{"compound": "rhombohedral FeCuO3", "space_group": "R-3, #148", "system": "neutral Fe interstitial, 40-atom cell, from the pure elements", "method": "r²SCAN", "remark": "not the ground state", "energy of formation [eV]": 0.12}
{"compound": "orthorhombic YLuS3", "space_group": "Cmcm, #63", "system": "neutral Lu interstitial, 30-atom cell, from the pure elements", "method": "r2SCAN+SOC", "remark": "doubtful: it includes the strain energy of another functional's geometry", "energy of formation [eV]": 2.26}
{"compound": "rhombohedral Zr2VAl3", "space_group": "R-3m, #166", "system": "neutral vacant vanadium site, 24-atom cell, from the pure elements", "method": "r²SCAN", "energy of formation [eV]": 1.83}
{"compound": "SrAu3Ag2", "space_group": "P6/mmm", "system": "neutral Ag-on-Au antisite, 36-atom cell, from the pure elements", "method": "r2SCAN+SOC", "remark": "doubtful: it includes the strain energy of another functional's geometry", "energy of formation [eV]": 0.35}